Crystal, Space group, Case, Functional, Result
Bi3Se4, R-3m, "ultrathin sheet, 2-layer", r²SCAN+rVV10, density of states within about 0.2 eV of the Fermi level 0.347 states/eV per atom
Au6CuSn12, R-3, "(11-20) surface, 12.1 Å film", DFT (r2SCAN), surface energy 0.6 J/m2